First-principles data

Q: What does PET-MAD-S 1.6 (machine-learned potential) give for the (110) surface plane of Au2 In1 Sb1 [P4/mmm] (8.4 Å film)?
A: The E_surf is 0.38 J/m².

Task: estimate the r2SCAN+rVV10 result for the (110) surface of TiWCr2N2 [P4mm] (6.2 Å film).
Answer: E_surf 2.57 J/m²

Q: What does DFT-LDA give for triclinic IrTe2 [P-1]?
A: The density of states within about 0.4 eV of the Fermi energy is 0.439 states/eV per atom.

Q: What does HSE03 give for N1 Sc1 Ti1 [Pnma]?
A: The density of states within about 0.4 eV of the Fermi energy is 0.576 states/eV per atom.

Task: estimate the DFT-LDA result for the point defect Si_As (site 2 of 2) in monoclinic As2Se3 [P21/c] (1 in 16) (remark: doubtful: it relaxed to a cell whose proportions differ from the given one's by over 8%).
Answer: calculated largest gap near EF 0.231 eV and calculated energy gap between occupied and unoccupied states 0.000 eV
When undoped As2Se3 (P21/c) is measured, the band gap is 1.8 eV.

Task: estimate the DFT (PBEsol) result for the (010) surface plane of In3 La3 Rh2 [C2/m] (4.8 Å film).
Answer: electron work function 3.27 eV

Task: estimate the optB88-vdW result for the (100) surface plane of Pt7 Si2 Zr1 [I4/mmm] (6.0 Å film).
Answer: calculated energy band gap 0.00 eV

Q: What does PET-OMat-S (machine-learned potential) give for a neutral Sn-on-Si antisite (site 5 of 7) in SnGe4Si7 [P3m1] (36-atom cell, from the pure elements)?
A: The defect formation energy is 0.22 eV.